[LAK on r2SCAN geometries] amorphous In-Ga-Zn-O (In:Ga:Zn = 1:4:1), O atom (bonded to 2 Ga and 1 Zn; 3.30 Å from the defect) at an O vacancy holding one H (charge +1; as H on metal; the missing O was bonded to 3 Ga; nearest metals Ga at 1.8 Å, Ga at 2.0 Å, Ga at 2.2 Å, Ga at 3.1 Å and Zn at 3.1 Å) (remark: such values missed their lab check; a learned potential made the glass): NQCC C_Q for ¹⁷O = 5.14 MHz
[r2SCAN with HSE06 band edges] cubic boron arsenide, Sb(B), at the chemical-potential limit giving the lowest formation energy, Δμ(Sb) = 0 eV, Δμ(B) = -0.24 eV (elemental references) (remark: not converged with the cell's size; an unsure finite-size correction; not checked against measurements): formation energy in the +2 charge state with the Fermi level at the valence band maximum = 3.43 eV, defect formation energy with EF halfway between the VBM and CBM = 5.25 eV
[HSE06] (0001) Al₀.₂₅Ga₀.₇₅N capped with Al₂O₃, O atom (bonded to 2 Al at 1.71 to 1.73 Å with an angle of 140°; 1.5 Å into the amorphous Al2O3 from the interface at the N face (000-1) of Al0.25Ga0.75N) in a stack (remark: one small model of the interface; the glass has partly ordered): net charge on O from ground-state IAO population analysis = -0.95 e
[rev-vdW-DF2//r2SCAN+rVV10] Si(100)-(2×1), with one F on each dimer atom, etch step F2(g) → F (on a further Si and a further Si) + F (on the site's own Si), with the surface's Si-Si parted (the first reaction of F2 near the Si-Si dimer bond of (*Si)2(*SiF)SiF; biaxially strained by +2%), 1.23 nm² cell (remark: not checked against measurements): pre-reaction adsorption energy (negative = favorable) = -0.10 eV, reaction energy from separated reactants to product = -6.41 eV
[PBEsol ΔSCF on r2SCAN+rVV10 geometries] pristine Ru(0001), C atom (bonded to 2 F, and to 2 Ru of the surface) of intact adsorbed CF2, coverage = 0.99/nm2 (remark: not checked against measurements): EB(C 1s) + Φ(adsorbate-free surface) − EB(C 1s of C bonded to 2 F in gas-phase CF₂) = -6.23 eV
[r2SCAN with HSE06 band edges + a polaron self-interaction correction] baddeleyite-type hafnium dioxide, La(Hf), at the chemical-potential limit giving the lowest formation energy, Δμ(La) = -8.08 eV, Δμ(Hf) = -9.21 eV (elemental references) (remark: not checked against measurements): formation energy in the 0 charge state with the Fermi level at the valence band maximum = 3.27 eV
[HISS + transition-state theory with r2SCAN prefactors] interstitial H in amorphous Ga-Zn-O with an Ga/Zn atomic ratio of 1/1, site average (remark: a learned potential made the glass; not checked against measurements; in r2SCAN it would probably ionise first at some sites): log10(k/s⁻¹) of the lowest-barrier metal-to-metal H hop at 100 °C, q = -1 = 1.8, log10(k/s⁻¹) of the lowest-barrier metal-to-metal H hop at 250 °C, q = -1 = 5.0, log10(k/s⁻¹) of the lowest-barrier metal-to-metal H hop at 400 °C, q = -1 = 6.8
[one-shot HSE06 on r2SCAN+rVV10 orbitals and geometries] a free-standing (110) film of 2 cation layers cut from rutile (P42/mnm) TiO2, bare (remark: this method missed its lab check; the k-mesh can miss a band edge): bulk-referenced ionization potential (average of the two surfaces) = 7.81 eV
[ωB97M-V//PBE0-D3(BJ)] the gas-phase reaction Be(OH)2 → Be(OH) + OH (remark: not checked against measurements): reaction enthalpy for bond cleavage at 298 K = 582.8 kJ mol⁻¹, Gibbs energy change on reaction at 298 K and 1 bar = 540 kJ mol⁻¹, Gibbs energy change on reaction at 500 K and 1 bar = 511 kJ mol⁻¹, Gibbs energy change on reaction at 700 K and 1 bar = 483 kJ mol⁻¹
[CCSD(T)//ωB97X-D3(BJ)] loss of Br⁻ from GeBr₂I on gas-phase electron attachment to leave neutral GeBrI (remark: not checked against measurements): thermodynamic threshold energy at 0 K = -1.74 eV
[LAK on r2SCAN geometries] C2/m β-Ga₂O₃ with 2.5% Nb substitution on the Ga sublattice (9.5×10²⁰ dopants/cm³), ordered neutral dopants, site CN = 6 (O neighbors), undoped-host lattice (r2SCAN), site sym. m, w/o SOC (remark: not checked against measurements; dopant states pin the Fermi level, so the carrier count is an estimate): computed mean energy of the majority-spin Nb d level in the gap (above the valence band edge) = 3.07 eV, computed bottom of the majority-spin Nb d level in the gap (above the valence band edge) = 3.06 eV, computed top of the majority-spin Nb d level in the gap (above the valence band edge) = 3.07 eV, filling of the majority-spin Nb d level in the gap = 100 %, share on Nb of the majority-spin Nb d level in the gap = 80 %
[HISS] 4H-silicon carbide (space group #186), Siᵢ, total spin moment of 1 μB in the +3 charge state and 0 μB in the +2 charge state (remark: one charge is never the lowest (negative U); such values missed their lab check): vertical emission energy for radiative electron capture at charge state +3 = 2.09 eV, E_opt (vertical), electron photoionization to the conduction band from charge +2 = 2.90 eV, Eem for hole capture at q = +2 (vertical, if radiative) = 0.78 eV, Franck-Condon photoionization energy for hole release from charge +3 = 1.59 eV
[scalar-relativistic PBE0] free pair of neutral manganese and osmium atoms, head-on impact, CM-frame energies, lowest electronic state obtained (remark: not checked against measurements): r_min at 300 eV = 0.847 angstrom, r_min at 1000 eV = 0.640 angstrom, r_min at 3000 eV = 0.4628 angstrom
[r2SCAN+rVV10] β-Si₃N₄(0001) slab with surface densities of 6.0 nm⁻² for Cl and 6.0 nm⁻² for NH, reaction aniline → NHPh* + H* (by N-H scission, opening one of the surface's Si-N bonds), 1.50 nm² periodic slab model: atoms-in-molecules (AIM) charge of the reacting Si atom at the transition state = 3.17 e, atoms-in-molecules (AIM) charge of the reacting H atom at the transition state = 0.50 e
[r2SCAN-D4//ωB97X-D3(BJ)] loss of F⁻ from IrOF on gas-phase electron attachment to leave neutral IrO (remark: not checked against measurements; a ground state's spin is unsure): thermodynamic threshold energy at 0 K = 2.14 eV
[ωB97M-V//ωB97X-D3(BJ)] gas-phase dissociation RhCp(CO)(PH3) → RhCp(CO) + PH3 (remark: not checked against measurements; a ground state's spin is unsure): 0 K bond dissociation energy = 1.90 eV